Calculations on C40 vanadium disilicide (#180) (+1% (11-20) biaxial strain) with r2SCAN meta-GGA yield a N(E) within ~0.2 eV of E_F of 0.560 states/eV per atom, a strain energy of 3.804 meV atom⁻¹ and an average in-plane normal stress (+ tensile, − compressive) of 4.702 GPa.